{"formula": "RbNa2NpO5", "sg": "Immm, No. 71", "xc": "r²SCAN shifted to the HSE06 gap", "refractive index at 589 nm (along a)": 1.91, "refractive index at 589 nm (along b)": 1.94, "refractive index at 589 nm (along c)": 1.95}
{"formula": "KSnAsS5", "sg": "Pbam, No. 55", "xc": "r²SCAN+rVV10 shifted to the HSE06 gap", "refractive index at 589 nm (along a)": 2.58, "refractive index at 589 nm (along b)": 2.60, "refractive index at 589 nm (along c)": 2.58}
{"formula": "CsKAu2", "sg": "Amm2, No. 38", "xc": "r²SCAN shifted to the HSE06 gap with spin–orbit coupling", "refractive index at 589 nm (along a)": 3.24, "refractive index at 589 nm (along b)": 2.80, "refractive index at 589 nm (along c)": 2.59}
{"formula": "Bi6Ti3WO18", "sg": "P1", "xc": "r²SCAN shifted to the HSE06 gap", "refractive index at 589 nm (at 37° from c)": 2.44, "refractive index at 589 nm (at 33° from b)": 2.47, "refractive index at 589 nm (at 6° from a)": 2.51}
{"formula": "GdInPo2", "sg": "R-3m, No. 166", "xc": "r²SCAN+rVV10 shifted to the HSE06 gap", "refractive index at 589 nm (across c)": 4.63, "refractive index at 589 nm (along c)": 4.68}
{"formula": "Rb3PrTb2S6", "sg": "C2/m, No. 12", "xc": "r²SCAN+rVV10 shifted to the HSE06 gap", "refractive index at 589 nm (perpendicular to the ab plane)": 2.18, "refractive index at 589 nm (along b)": 2.30, "refractive index at 589 nm (along a)": 2.30}
{"formula": "MgHg(SO4)2", "sg": "C2/m, No. 12", "xc": "r²SCAN shifted to the HSE06 gap", "refractive index at 589 nm (along b)": 1.64, "refractive index at 589 nm (at 9° from c)": 1.67, "refractive index at 589 nm (nearly perpendicular to the bc plane)": 1.74}
{"formula": "NiC2N2H4S4", "sg": "P2_1/c, No. 14", "xc": "r²SCAN+rVV10 shifted to the HSE06 gap", "refractive index at 589 nm (along b)": 1.92, "refractive index at 589 nm (nearly perpendicular to the ab plane)": 2.14, "refractive index at 589 nm (at 6° from a)": 2.35}